SevenNet-0 (machine-learned potential) gives CuSbAs2 (I-42d) (-3% biaxial strain in the (001) plane) (remark: doubtful: it relaxed to a cell whose proportions differ from the given one's by over 8%) an E(ε) − E(0) of 3.646 meV atom⁻¹ and a direction-averaged in-plane stress σip (positive for tension) of -0.808 GPa.